Ti8C4N3 in C2/m by DFT-r2SCAN => incompressibility 250 GPa
CsN2V in No. 227 by r2SCAN+rVV10 => atomic volume 18 Å^3/atom
N4Ta2Ti3 in No. 164 by DFT-r2SCAN => calculated density 9.61 g cm⁻³, cohesive energy per atom 7.07 eV atom⁻¹, total DOS at the Fermi energy 0.459 per eV per atom
Cr2W2O9 in C2/c by DFT-HSE06 => calculated smallest valence-to-conduction band separation at the same k-point 1.68 eV